Simulation summary

Within hybrid DFT (HSE06), tetragonal Co2CuAl3 (101) (P4/mmm) (5.4 Å thick layer) (remark: doubtful: the cells may be in different spin or electronic states, so their differences needn't come from the stated change) is found to have a net spin moment of 0.42 Bohr magnetons per atom.

A (101) film of Mn2Co4Ga2C (about 8 Å thick (on the ordered crystal's own axes), with Fe for the outermost Co) was studied in hybrid DFT (HSE06), where its net spin moment equals 1.78 Bohr magnetons per atom.